[HSE06+D3(BJ)] Al4PAs2Sb (P3m1), neutral Al vacancy (next to 4 As), 32-atom cell (remark: doubtful: the moment doesn't fit the electron count, so bands are partly filled on this k-mesh): calculated widest band gap in the vicinity of the Fermi level = 0.701 eV, calculated energy gap between occupied and unoccupied states = 0.000 eV, total spin moment ms of the cell = 2 Bohr magnetons, largest atomic spin magnetic moment = 0.319 Bohr magnetons